Simulation summary

attack of two HF molecules in water that cleaves the Ga–N bond of Ga(OH)2(H2O)-NHGa(OH)2(H2O) (a molecular model of GaN), with 3 extra waters treated explicitly, 1 mol L⁻¹ preassembled etchant, metal first coordinates the incoming group by ωB97M-V/SMD//B3LYP-D4 (remark: this method missed its lab check; includes the metal's uptake of water; the metal may hold too few waters; forms with a further bridge, which can be much lower, were left out) => electronic energy change from the separated reactants to the first intermediate (metal bearing a new group other than water, bond still intact) -132.0 kJ mol⁻¹
amorphous In-Zn oxide (In:Zn = 1:1), O atom (bonded to 1 In and 3 Zn; 3.00 Å from the defect) at interstitial H (charge +1; as a hydroxyl; nearest metals In at 2.6 Å, In at 2.6 Å, In at 2.8 Å, Zn at 2.9 Å and Zn at 3.1 Å) by r²SCAN (remark: not checked against measurements; a learned potential made the glass; without the cell's charged background, about 0.2 eV higher per unit of positive charge; with the core hole its sign may differ) => initial-state ΔBE(O 1s) vs. the O mean in the defect-free film 0.36 eV, initial-state O 1s core-level binding energy shift relative to the same atom in the defect-free structure -0.08 eV